DFT results

monoclinic C5 Ta3 Ti2 (C2/m); r2SCAN meta-GGA; cell volume per atom: 10.8 Å³ per atom
Sb (Im-3m); PBE+D3(BJ); density of states within about 0.2 eV of the Fermi energy: 0.595 states/eV per atom; average v_F: 14.78 10⁵ m/s; energy relative to the R3̄m phase: 170.2 meV/atom
tetragonal Fe3 Ga1 Ge1 Mn3 (P4mm), +1.5% isotropic strain within the (001) plane; DFT (PBEsol); density of states within about 0.2 eV of the Fermi energy: 0.761 states/eV per atom; spin polarization near the Fermi level: 26.69 %; highest spin magnetic moment among all atomic sites: 2.121 μ_B
monoclinic F8 Pb1 Sr3 (C2/m); DFT (PBEsol); cell volume per atom: 16.3 Å³ per atom